r²SCAN gives W2FeB2 (Immm) a calculated band gap of 0.00 eV. a search for hops corrected in HSE06 (with a learned potential, which alone relaxed some or all structures) gives calcite-type FeBO3 a migration barrier for interstitial H in all three directions, by HSE06 of 0.946 eV.